Computed values

monoclinic HfO2 [P2_1/c, no. 14], In–Zr defect pair (In_{Hf}–Zr_{Hf}), charge +1, spin 1, about C1 symmetry, nucleus: Hf with 7 O at 2.07 to 2.19 Å, 3.71 Å from the atom with the most spin / PBEsol on HSE06 geometries / spin density integrated over the atom's Voronoi cell: -0.013 electrons
beta-SiC, Mn incorporated on the Si sublattice, 3C polytype, charge -1, spin 2, about Cs symmetry, nucleus: Si with 4 C at 1.86 to 1.90 Å, 3.07 Å from the atom with the most spin, mean of 4 alike, the lower in isotropic coupling's size of 2 such / r²SCAN on HSE06 geometries / spin density integrated over the atom's Voronoi cell: 0.017 electrons
cubic InP [F-43m, no. 216], O–H defect pair (O_{P}–H_{i}), charge +1, spin 1/2, about C3v symmetry, nucleus: P with 4 In at 2.55 to 2.56 Å, 8.11 Å from the atom with the most spin, mean of 3 alike / PBEsol on HSE06 geometries (remark: this charge is never the stable one) / spin density integrated over the atom's Voronoi cell: 0.015 electrons
baddeleyite (ZrO2), Tc incorporated on the Zr sublattice, charge -1, spin 1, about C1 symmetry, nucleus: Zr with 7 O at 2.06 to 2.28 Å, 3.34 Å from the atom with the most spin / HSE06 hybrid DFT / spin density integrated over the atom's Voronoi cell: 0.005 electrons / s-projected spin magnetization within the atom's PAW sphere: 0.002 electrons / integrated d spin density inside the atomic PAW sphere: 0.004 electrons
ordered Hf0.5Zr0.5O2 [Pc, no. 7], Sc–Ta defect pair (Sc_{Hf}–Ta_{Hf}), polar orthorhombic phase, Hf and Zr in alternate (001) planes, charge -1, spin 1/2, about C1 symmetry, nucleus: Hf with 7 O at 2.04 to 2.27 Å, 3.79 Å from the atom with the most spin / PBEsol on HSE06 geometries / spin density integrated over the atom's Voronoi cell: 0.008 electrons
zinc-blende Si0.5Ge0.5, Fe incorporated on the Si sublattice, an ordered alloy, charge -2, spin 2, about Td symmetry, nucleus: Ge with 4 Si at 2.39 to 2.40 Å, 6.06 Å from the atom with the most spin, mean of 12 alike / HSE06 hybrid DFT / spin density integrated over the atom's Voronoi cell: 0.014 electrons / s-projected spin magnetization within the atom's PAW sphere: 0.001 electrons / p-orbital spin population in the atom's PAW sphere: 0.009 electrons
c-Si, Bi–vacancy defect pair (Bi_{Si}–V_{Si}), charge +1, spin 1, about Cs symmetry, nucleus: Bi with 3 Si at 2.74 to 2.77 Å, part of the defect, 3.31 Å from the atom with the most spin / HSE06 hybrid DFT (remark: the ground state is unsure) / spin density integrated over the atom's Voronoi cell: 0.042 electrons / s-projected spin magnetization within the atom's PAW sphere: 0.052 electrons / p-orbital spin population in the atom's PAW sphere: -0.029 electrons / integrated d spin density inside the atomic PAW sphere: 0.013 electrons
tetragonal rutile SnO2, Ru incorporated on the Sn sublattice, charge 0, spin 1, about D2h symmetry, nucleus: Sn with 6 O at 2.05 to 2.10 Å, 3.7 Å from the atom with the most spin, mean of 4 alike / DD-PBE0 on HSE06 geometries / spin density integrated over the atom's Voronoi cell: 0.003 electrons
α-Ge, Co interstitial defect, at the measured lattice, charge +1, spin 1, about Td symmetry, nucleus: Ge with 4 Ge at 2.45 to 2.49 Å and 1 Co at 2.85 Å, 2.85 Å from the atom with the most spin, mean of 6 alike / HSE06 hybrid DFT / spin density integrated over the atom's Voronoi cell: -0.010 electrons / s-projected spin magnetization within the atom's PAW sphere: 0.002 electrons / p-orbital spin population in the atom's PAW sphere: -0.008 electrons / integrated d spin density inside the atomic PAW sphere: 0.002 electrons
HfSiO4 [I4_1/amd, no. 141], Mn incorporated on the Hf sublattice, charge +2, spin 5/2, about Cs symmetry, nucleus: Mn with 6 O at 1.85 to 2.07 Å, part of the defect and with the most spin / r²SCAN on HSE06 geometries / spin density integrated over the atom's Voronoi cell: 2.879 electrons
zinc-blende GaP [F-43m, no. 216], Ge incorporated on the P sublattice, charge 0, spin 1/2, about C1 symmetry, nucleus: P with 4 Ga at 2.36 to 2.38 Å, 3.89 Å from the atom with the most spin / r²SCAN on HSE06 geometries (remark: sensitive to the k-mesh) / spin density integrated over the atom's Voronoi cell: 0.051 electrons
A-La2O3, Y–vacancy defect pair (Y_{La}–V_{O}), charge -1, spin 1/2, on the O site with 6 La at a mean 2.73 Å, about C1 symmetry, nucleus: La with 7 O at 2.31 to 2.76 Å, 3.96 Å from the atom with the most spin / DD-PBE0 on HSE06 geometries (remark: this charge is never the stable one; the defect's images may have set the spin's place) / spin density integrated over the atom's Voronoi cell: 0.005 electrons